Calculations on the (11-20) surface of In2CO (P3m1) (3.7 Å film) with PW91 yield an ionization potential of 5.1 eV.
With LDA, we obtain for O-site P (site 1 of 4) in AlTaO<sub>4</sub> (C2/m) (substitution level 1/24) a net spin magnetization integrated over the cell of 1 Bohr magnetons and a maximum local spin moment of 0.661 Bohr magnetons.